{"formula": "a-SiO2 (4.1 OH/nm²)", "case": "MoOF4 adsorbed on a full inhibitor layer of acetic acid (bound by AcOH + OH* → C2H3O2* + H2O; 3.4 per nm²), 1.45 nm² periodic slab model", "xc": "transition-state theory on r2SCAN+rVV10", "remark": "not checked against measurements; one patch of a glass that a learned potential made; the slab has a lower form; with estimated vibrations", "Arrhenius activation energy E_a,des for desorption of the intact molecule, T = 400 °C [eV]": 1.12, "log10(ν_des / s⁻¹) for desorption of the intact molecule at 400 °C": 17.9, "common logarithm of k_des in s⁻¹ for the molecularly adsorbed species leaving intact at 250 °C": 7.1, "common logarithm of k_des in s⁻¹ for the molecularly adsorbed species leaving intact at 400 °C": 9.5, "common logarithm of k_des in s⁻¹ for the molecularly adsorbed species leaving intact at 550 °C": 11.0}